Simulation summary

We ran r2SCAN meta-GGA on a hydrogen interstitial defect in ordered Hf0.2Ti0.8N in P63/mmc, #194 and found that its E_bind (single H interstitial) is -0.58 eV, its volume occupied by a single inserted H atom is 2.8 Å³ and its total magnetic moment of the cell with one extra H atom relative to the pristine cell is 0.00 μB.
We ran r2SCAN meta-GGA on a hydrogen interstitial defect in CoBe2 in Cmmm, #65 and found that its E_bind (single H interstitial) is -0.54 eV, its volume occupied by a single inserted H atom is 3.4 Å³ and its total magnetic moment of the cell with one extra H atom relative to the pristine cell is 0.20 μB.
When a hydrogen interstitial defect in TlPb7Te8 in Fm-3m, #225 is calculated with r2SCAN+rVV10, the E_bind (single H interstitial) is -0.56 eV, the volume occupied by a single inserted H atom is 15.7 Å³ and the total magnetic moment of the cell with one extra H atom relative to the pristine cell is 0.00 μB.
We ran r2SCAN meta-GGA on a hydrogen interstitial defect in Co3NiIr4As24 in R-3, #148 and found that its E_bind (single H interstitial) is -0.89 eV, its volume occupied by a single inserted H atom is 5.3 Å³ and its total magnetic moment of the cell with one extra H atom relative to the pristine cell is 0.00 μB.